Calculated properties

## thermal ALD of Cu on Cu(111) from [Cu(iPr-amd)]2, then O2, doses: 10 Pa for 2 s then 100 Pa for 10 s, with 5 s purges, iPr-amd: N,N'-diisopropylacetamidinate
a mean-field microkinetic model on r2SCAN+rVV10//rev-vdW-DF2 (worse than guessing on published processes) results
remark: this model missed its lab check; the growth of metal is probably false, as such processes give oxides; the precursor already loosens a ligand as it lands; the model has no sink for the precursor's carbon, so any that stays limits growth; saturation is unsure, as dense layers rebuild the surface; no growth of Cu, with solid C favoured; that may be false, as this functional puts deposition too far uphill
net Cu growth per cycle (100 °C): 0.00 atoms/nm²

## SnSSe(Se-Sn-S)/PtSe2 in AbC BcA stacking, SnSSe on top and its atoms listed from the bottom, sites lettered from the bottom, anions in capitals, strained to a common lattice
rev-vdW-DF2 results
remark: not checked against measurements
electrostatic potential step (vacuum above minus below): -303.5 mV
interlayer shear mode of rigid layers: 17.9 cm-1
interlayer breathing mode of rigid layers: 30.0 cm-1

## MgSiO3 (amorphous), one H2O molecule, at one cell's lowest site, centred 1.61 Å from the nearest atom of the undisturbed glass, closest contact H to O 1.29 Å, at rest
r2SCAN+rVV10 results
remark: a learned potential made the glass; bonds of the glass change; for the intact gas, which may also react with the glass
harmonic wavenumber of the guest with the glass held still (7th highest mode): 490 cm-1
harmonic wavenumber of the guest with the glass held still (8th highest mode): 270 cm-1
harmonic wavenumber of the guest with the glass held still (9th highest mode): 240 cm-1

## gaseous BiPh3, name: triphenylbismuth
binary-encounter-Bethe (BEB) theory on G0W0 levels//ωB97X-D3(BJ) results
remark: not checked against measurements
total electron-impact ionization cross section at 10 eV: 1.38 Å²
total electron-impact ionization cross section at 12 eV: 4.50 Å²
total electron-impact ionization cross section at 15 eV: 10.4 Å²
total electron-impact ionization cross section at 20 eV: 20.9 Å²
total electron-impact ionization cross section at 30 eV: 35.6 Å²
total electron-impact ionization cross section at 50 eV: 46.6 Å²

## Mo1 N1 in Pnma, solute Cr atoms, rich limits set by the pure elements or spontaneous vacancies, ignoring other compounds
RPBE on r2SCAN geometries results
remark: not checked against measurements; the perfect host can distort, which makes this less sure; this route is in doubt
equilibrium activation energy of diffusion as an interstitial, from its most stable site (Mo-rich): 7.55 eV
equilibrium activation energy of diffusion as an interstitial, from its most stable site (N-rich): 7.99 eV

## regular Si-Si bond with added 2 Cl near the interface of SiO2 on Si(001) (model 2), 1.9 Å into the Si from interface 1
HSE06 results
remark: one site in one model; the defect moves or rebonds away from this site
net spin moment (charge state -1): 1 μB
largest Hirshfeld spin of one atom, on Si (charge state -1): 0.35 μB

## Ru(CH2CHCHCH2)(CO)3* dissociation into Ru(CO)3* and CH2CHCHCH2* on O-precovered Ru(0001) (10.1 O/nm²), 1.59 nm² cell
rev-vdW-DF2 results
remark: this method missed its lab check on clean surfaces' barriers; a ligand is bound by another atom than usual; the barrier may be too high, as the path starts above the reactants' lowest state; only an estimate, as no saddle converged
activation barrier from the adsorbed reactant: 0.79 eV

## IrAl in Pm-3m, randomly placed interstitial N atoms, 6.1 per 100 lattice sites, begun on the site that a DFT search chose
r2SCAN on PBEsol geometries results
remark: the interstitials may not be on their most stable site; many interstitials left their starting site; a cell changed shape, which a film might not allow; not fully relaxed
change in energy per interstitial (if begun instead on the site that a learned potential chose): 0.09 eV

## Al1 N1, arsenic-on-aluminum substitution, charge -1, 1 unpaired electron, no free-carrier scattering, 1e20 defects/cm³, averaged over directions
HSE06 (partly with r2SCAN force constants) + T-matrix and Boltzmann transport results
remark: the same calculation in r2SCAN missed its lab check on dopants that give free carriers; the defect's scattering is probably a little low; leaves out scattering by the defect's spin or reorientation; from a small supercell, whose images affect the defect strongly
lattice thermal conductivity at 300 K (free paths limited by boundaries to 20 nm): 25.6 W/(m K)
lattice thermal conductivity at 300 K (free paths limited by boundaries to 100 nm): 46.3 W/(m K)
lattice thermal conductivity at 300 K (free paths limited by boundaries to 1000 nm): 65.5 W/(m K)

## amorphous indium gallium zinc oxide with an atomic ratio of In:Ga:Zn = 2:1:2, O atom (bonded to 2 In and 1 Ga; 3.55 Å from the defect) at interstitial H (charge +1; as a hydroxyl; nearest metals Ga at 2.5 Å, Ga at 2.5 Å, Zn at 2.6 Å, In at 2.7 Å and In at 2.7 Å)
r2SCAN results
remark: not checked against measurements; a learned potential made the glass; includes a lasting rearrangement of the glass; without the cell's charged background, about 0.2 eV higher per unit of positive charge; with the core hole its sign may differ
initial-state O 1s binding-energy shift (relative to its element's mean in the defect-free film): -0.28 eV
initial-state O 1s binding-energy shift (relative to the same atom without the defect): 0.12 eV

## As vacancy in the interface region of Al2O3 on As-terminated GaAs(001), 6.5 Å into the GaAs from interface 1, the upper As-terminated (001) face of GaAs against Al2O3, at a site bonded to 4 Ga
HSE06 results
remark: one site in one model; a metastable level; this method missed its lab check
transition level above valence band of amorphous Al2O3 (+1/0): 4.69 eV
transition level below conduction band of amorphous Al2O3 (+1/0): 0.74 eV

## bilayer of GaSe-type GaInSe2 (Se-Ga-In-Se from the bottom) on ZrSe2 in AbC AccA stacking, sites lettered from the bottom, anions in capitals, strained to a common lattice
LDA results
remark: not checked against measurements
interlayer spacing between the facing atomic planes: 2.945 Å
electrostatic potential step (vacuum above minus below): -191.2 mV
interlayer shear mode of rigid layers: 15.6 cm-1
interlayer breathing mode of rigid layers: 31.3 cm-1

## alpha-Al2O3 in R-3c, Ge on Al's site next to Hf on Al's site, charge -1, spin 1/2, about C3 symmetry, nucleus: Hf with 6 O at 2.00 to 2.17 Å, part of the defect, 2.7 Å from the atom with the most spin
HSE06 results
net spin on the atom (in its Voronoi cell): 0.142 electrons
net s spin on the atom (in its PAW sphere): 0.003 electrons
net p spin on the atom (in its PAW sphere): 0.003 electrons
net d spin on the atom (in its PAW sphere): 0.122 electrons

## bare W(110), C atom (in CO; bonded to O, and to 2 W of the surface) of the adsorbed product of the step Co(C5H5)(CO)* → Co(C5H5)* + CO* (earlier: CoCp(CO)2 dissociates at its bond to CO), coverage 0.88 per nm²
r2SCAN on r2SCAN+rVV10 geometries results
remark: the product may have lower forms
Bader charge of C (ground state): 0.33 e
Bader charge of C (with the core hole, counting its charge): -0.32 e
adsorbate's gain of Bader electrons with the core hole (which overstates the charge transfer): 1.11

## reconstruction of clean monoclinic HfO2(001) in which 2 F were then put in place of O at 0.9 per nm², recoil ejection of F from the surface, kick along the outward normal to the F atom, which has 2 F-Hf bonds to the surface and is outermost, 1.06 nm² cell at 0 K, one trajectory after a recoil of 8.717 eV
r2SCAN molecular dynamics results
remark: the fragment may still share charge with the slab where its flight was stopped
kinetic energy of the F along the normal (at 5.85 fs): 7.65 eV
kinetic energy of the F along the normal (at 12.29 fs): 5.89 eV
kinetic energy of the F along the normal (at 18.37 fs): 4.61 eV
kinetic energy of the F along the normal (at 26.67 fs): 3.47 eV
kinetic energy of the F along the normal (at 36.1 fs): 2.68 eV
kinetic energy of the F along the normal (at 46.57 fs): 2.23 eV

## Mg1 O1, complex of a nitrogen-on-oxygen substitution and a lithium-on-magnesium substitution, charge -1, spin 1/2, about C4v symmetry, nucleus: Mg with 5 O at 2.06 to 2.11 Å and 1 N at 2.14 Å, 2.14 Å from the atom with the most spin
DD-PBE0 on HSE06 geometries results
quadrupole coupling eQVzz/h of ²⁵Mg: 2.60 MHz
net spin on the atom (in its Voronoi cell): 0.050 electrons